formula, space group, case, functional, HSE06 diffusion barrier for interstitial lithium along the most favourable path [eV]
Ca3MoO6, R-3c, "ion: Li, by: interstitial, directions: 1", "a search for hops corrected in HSE06 (with a learned potential, which alone relaxed some or all structures)", 2.19